1. hydroxylated bixbyite In2O3(111), OH_br density = 3.4 nm⁻² (br = bridging), reaction O-H* + O-InCl2* → (O)2InCl* + HCl (later ligand exchange; following O-H* + InCl3 → O-InCl2* + HCl; the grafted In is bonded to one O and one OH of the surface), 1.78 nm² simulation cell: r2SCAN+rVV10 d_In-O (new bond, final state) 2.47 Å